DFT results

compound	symmetry	case	theory	total magnetic moment per atom [μB/atom]
Co2Cu3Al2(11-20) surface	R3m	6.5 Å film	DFT (r2SCAN)	0.54
Fe2Ir(001) surface	C2/m	17.5 Å film	DFT (r2SCAN)	2.26